With r2SCAN, we obtain for Lu2Cu2O5 (Pna21) a hole mass (along c) of 11 m_e, a hole mass (along a) of 11 m_e and a hole mass (along b) of 28 m_e. Calculations on Zr3NiIrAuZn3 (P-6) with r2SCAN yield a states at the Fermi level per eV per atom of its element (Zr 4d) of 0.80, a states at the Fermi level per eV per atom of its element (Ni 3d) of 0.38, a states at the Fermi level per eV per atom of its element (Ir 5d) of 0.21, a states at the Fermi level per eV per atom of its element (Au 5d) of 0.062 and a states at the Fermi level per eV per atom of its element (Zn 3d) of 0.008. Calculations on Sr3Pt3Sn (Cmcm) with r2SCAN yield an electrons per atom (filled shells, Pt 5d) of 9.3, a band centre from the Fermi level (filled shells, Pt 5d) of -3.06 eV, an electrons per atom (filled shells, Sn 5s) of 1.6, a band centre from the Fermi level (filled shells, Sn 5s) of -7.56 eV, an electrons per atom (filled shells, Sn 5p) of 3.2 and a band centre from the Fermi level (filled shells, Sn 5p) of -2.84 eV. With r²SCAN+rVV10, we obtain for Cd(OH)2 (cadmium hydroxide) (P-3m1) a mean Bader charge (Cd) of 1.36 e, a mean Bader charge (O) of -1.25 e and a mean Bader charge (H) of 0.57 e. Calculations on HfCu12 (I4/mmm) with r2SCAN yield a mean Bader charge (Hf) of 1.77 e and a mean Bader charge (Cu) of -0.15 e. Calculations on BiInO3 (bismuth indate) (Pnma) with r2SCAN yield a distance to the next valence band of 0.00 eV. With HSE06, we obtain for InAlSe2 (I4/mcm) a calculated band gap of 0.0 eV. Calculations on C3H8CuN2O4 (P21/c) with HSE06 yield a calculated band gap of 4.0 eV.